First-principles data

1. Fe3O4F2 in C2/m: r2SCAN+U shear modulus μ 74.8 GPa, modulus of elasticity 194 GPa, Poisson's ratio 0.30, density 4.68 g cm⁻³, hydrostatic bulk modulus 152 GPa, universal anisotropy factor AU 1.7
2. Pr2ScRhO6 in P21/c: r²SCAN average electron effective mass 1.10 m_e
3. SrScSb in P4/nmm: r2SCAN+rVV10 Sc-projected spin moment magnitude from a calculation with spin-orbit coupling 0.79 μB, net spin magnetic moment including spin–orbit interaction 1.72 μB per formula unit
4. SrIrGa3 in I4mm: r²SCAN absorptive part of the interband relative permittivity at 0.5 eV 52, absorptive part of the interband relative permittivity at 0.75 eV 40, absorptive part of the interband relative permittivity at 1 eV 40, absorptive part of the interband relative permittivity at 1.25 eV 43, absorptive part of the interband relative permittivity at 1.5 eV 29, absorptive part of the interband relative permittivity at 2 eV 14
5. C6H4CuN5 in P-1: r2SCAN+rVV10 shifted to the HSE06 gap n at 589 nm along the indicatrix axis 35° from the crystallographic c axis 1.71, refractive index n at 31° from [100] (λ = 589 nm) 2.16, refractive index at 589 nm in a direction 54° from the b axis 2.29
6. Cs2Ag2Ni(SCN)6·2H2O in P21/c: r2SCAN+rVV10 shifted to the HSE06 gap refractive index n at 28° from [100] (λ = 589 nm) 1.72, n at 589 nm along the indicatrix axis 23° from the crystallographic c axis 1.91, refractive index for 589 nm light polarised parallel to the b-axis 2.02
7. Cs2RbPdF6 in I4/mmm: r2SCAN shifted to the HSE06 gap refractive index in the long-wavelength limit 1.57, electronic dielectric constant 2.47, refractive index n (λ = 589 nm) 1.59, double refraction at long wavelengths 0.013, birefringence at 589 nm 0.006, Abbe number Vd 35
8. PdAu5Zn4 in P4/mmm: r²SCAN real permittivity ε′ at 633 nm -16, ε2 at 633 nm 11